Compound; Space group; Case; Theory; Remark; Result
cassiterite (SnO₂); -; N_O, charge +3, spin 1, about C1 symmetry, nucleus: O with 1 N at 1.27 Å and 2 Sn at 2.30 to 2.31 Å, 1.27 Å from the atom with the most spin; HSE06; this charge is never the stable one; net p-electron spin within the atom's projector augmented-wave sphere 0.349 electrons
monoclinic HfO₂; -; S_O, charge +1, spin 1/2, on the O site with 3 Hf at a mean 2.08 Å, about C1 symmetry, nucleus: O with 4 Hf at 2.13 to 2.29 Å, 2.92 Å from the atom with the most spin; HSE06; this charge is never the stable one; net p-electron spin within the atom's projector augmented-wave sphere 0.011 electrons
wurtzite GaN; P6₃mc, #186; Fe_Ga, charge -1, spin 2, about Cs symmetry, nucleus: N with 3 Ga at 1.90 to 1.91 Å and 1 Fe at 2.06 Å, 2.06 Å from the atom with the most spin; HSE06; -; net p-electron spin within the atom's projector augmented-wave sphere 0.021 electrons
InGaZnO₄; P2/m, #10; Gaᵢ, Ga and Zn ordered in rows, charge +2, spin 1/2, about Cs symmetry, nucleus: O with 2 Ga at 1.93 to 2.03 Å and 2 In at 2.27 Å, 3.07 Å from the atom with the most spin; HSE06; this charge is never the stable one; net p-electron spin within the atom's projector augmented-wave sphere 0.050 electrons
wurtzite ZnO; P6₃mc, #186; v_O–v_Zn center, charge +1, spin 1/2, about C1 symmetry, nucleus: O with 3 Zn at 1.99 to 2.00 Å, with the most spin; HSE06; -; net p-electron spin within the atom's projector augmented-wave sphere 0.675 electrons
BN; F4̄3m, #216; Nᵢ, charge 0, spin 1/2, about D2 symmetry, nucleus: N with 4 B at 1.53 to 1.58 Å, 2.24 Å from the atom with the most spin, mean of 4 alike; HSE06; -; net p-electron spin within the atom's projector augmented-wave sphere 0.025 electrons
tetragonal SrTiO₃; -; v_Ti, charge -3, spin 1/2, about C1 symmetry, nucleus: Ti with 6 O at 1.86 to 2.06 Å, 1.94 Å from the atom with the most spin; HSE06; "this charge is never the stable one; some of the distortion may be the host's own"; "net p-electron spin within the atom's projector augmented-wave sphere -0.002 electrons; atomic d spin population ρd (PAW sphere) -0.037 electrons"
bixbyite In₂O₃; Ia3̄, #206; v_In, charge +1, spin 1, on the In site with 6 O at a mean 2.19 Å, about C1 symmetry, nucleus: O with 3 In at 2.07 to 2.13 Å, 2.98 Å from the atom with the most spin; HSE06; "a lower, rearranged state exists; the state is in doubt"; net p-electron spin within the atom's projector augmented-wave sphere 0.031 electrons
monoclinic ZrO2; P21/c; As on Zr's site, charge -2, spin 1/2, about C1 symmetry, nucleus: O with 3 Zr at 2.05 to 2.16 Å, 2.91 Å from the atom with the most spin; HSE06; this charge is never the stable one; net p-electron spin within the atom's projector augmented-wave sphere 0.004 electrons
β-Si₃N₄; -; v_N–Hᵢ center, charge +1, spin 1/2, on the N site with 3 Si at a mean 1.73 Å, about Cs symmetry, nucleus: N with 3 Si at 1.69 to 1.74 Å, 3.16 Å from the atom with the most spin; HSE06; this charge is never the stable one; net p-electron spin within the atom's projector augmented-wave sphere 0.050 electrons
low quartz (SiO₂); -; v_Si, charge -3, spin 1/2, about C1 symmetry, nucleus: O with 1 Si at 1.57 Å, 2.35 Å from the atom with the most spin; HSE06; HSE06, which gave the structure, may spread the hole too far; net p-electron spin within the atom's projector augmented-wave sphere 0.230 electrons
HfZrO4; Pc; C on O's site next to a vacancy of O, polar orthorhombic phase, Hf and Zr in alternate (001) planes, charge -1, spin 1/2, on the O site with 1 Hf and 2 Zr at a mean 2.11 Å and the O site with 2 Hf and 2 Zr at a mean 2.19 Å, about C1 symmetry, nucleus: O with 2 Zr at 2.06 to 2.13 Å and 1 Hf at 2.14 Å, 2.13 Å from the atom with the most spin; HSE06; this charge is never the stable one; net p-electron spin within the atom's projector augmented-wave sphere 0.011 electrons